[harmonic transition-state theory on RPBE//rev-vdW-DF2] the reaction NiCp(NO)* → Ni(Cp)* + NO* on Ni/Si-terminated NiSi(111) precovered with 2.6 N(CH3)2 per nm², 1.16 nm² cell (remark: the layer rearranges into a higher form than its reference, and a lower one may exist; may be too fast, as any rise to the separated fragments isn't counted): log10 of the unblocked reaction probability per gas-surface encounter at 300 °C (no blocking by the layer) = -12.5
[HSE06 hybrid DFT] 4H-SiC in P63mc, (P_C + Mg_Si) complex, on the quasi-cubic site of C and the quasi-cubic site of Si, net spin 1 μB at charge 0 and 0 μB at charge -1 (remark: such energies were too low in their lab check): vertical emission energy for radiative capture of an electron by the defect in charge state 0 = 1.87 eV, vertical absorption energy for exciting an electron from the defect at charge -1 to the conduction band = 2.64 eV, vertical photoluminescence energy for hole capture at charge -1 = 0.51 eV, vertical optical transition energy for hole ionization at q = 0 = 1.27 eV
[TASK on r²SCAN geometries] Al-site-doped AlP (F-43m) with 3.8×10²⁰ C atoms per cm³ (1.56% of that sublattice), without spin-orbit coupling, periodic arrangement of neutral dopant atoms, undoped bulk r2SCAN cell dimensions (remark: not checked against measurements): change in VBM energy due to doping, with the host atom cores as reference = 0.023 eV, remaining spectral weight at the top of the valence band = 98 %, VBM weight on C = 0.2 %, VBM spin splitting (minority − majority) = 0.008 eV, ΔE_CBM (doped minus undoped, host cores aligned) = -0.004 eV, Bloch character retained by the conduction band edge = 95 %
[r2SCAN meta-GGA] amorphous In-Ga-Zn oxide (In:Ga:Zn = 3:2:1), O atom (bonded to 2 In and 1 Ga at 1.82 to 2.05 Å), defect-free, quenched sample 8 (remark: such values missed their lab check; a learned potential made the glass): oxygen-17 quadrupolar coupling C_Q = 4.50 MHz, electric field gradient asymmetry parameter = 0.63